When a surface Mo atom (bonded to 10 Mo, and to 2 C of the adsorbate; 0.2 Å above the adsorbate-free surface's top heavy atom) beside intact adsorbed pyrrole on uncovered (110) face of molybdenum (adsorbate coverage of 0.89 per nm²) is calculated with r2SCAN on r2SCAN+rVV10 geometries, the Bader effective charge of molybdenum in the ground state is 0.23 e and the Bader charge on core-ionised Mo, counting the hole's positive charge is -0.21 e.